{"formula": "gas-phase ligand exchange Ni(acac)2 + Al(CH3)2Cl → Ni(acac)Cl + Al(acac)(CH3)2", "case": "acac: acetylacetonate", "xc": "ωB97X-D3(BJ)", "length of the new nickel–chlorine bond in the first reaction product [Å]": 2.12, "MBO of the newly formed Ni–Cl bond in product 1": 1.01, "Ni Hirshfeld charge (first product) [e]": 0.41, "Al-O distance (new bond, second product) [Å]": 1.85, "Mayer bond order between the newly bonded Al and O atoms in the second product": 1.34, "Hirshfeld charge of the aluminum atom in the second product [e]": 0.50}
{"formula": "reactant adduct in the vapor-phase protolysis step Ni(CH3O)Cl + CH3OH → Ni(CH3O)2 + HCl", "case": "2S+1 = 3", "xc": "ωB97X-D3(BJ)", "scissile Ni–Cl bond distance [Å]": 2.14, "MBO of the Ni–Cl bond that breaks in the reaction": 0.94, "scissile H–O bond distance [Å]": 0.97, "MBO of the H–O bond that breaks in the reaction": 0.95, "Ni–O distance (bond formed in the reaction) [Å]": 2.06, "Mayer bond order of the Ni–O bond formed in the reaction": 0.32}